## WReS3Se in P3m1
vdW-DF3-opt1 results
E_f: -0.64 eV atom⁻¹

## Ra4BiP3H4 in R3m
r2SCAN results
remark: doubtful
mean clamped-ion dielectric constant: 6.168
zero-frequency electronic refractive index (directional average): 2.483

## MgNi2Ga in P4/mmm, in the MgPd2Ga lattice
HSE06 results
wavenumber of the lowest-lying optical phonon at the Brillouin zone centre (negative if imaginary): 88.97 1/cm

## LaNiPtGa in R3m
SevenNet-0 (machine-learned potential) results
E_f: -0.79 eV atom⁻¹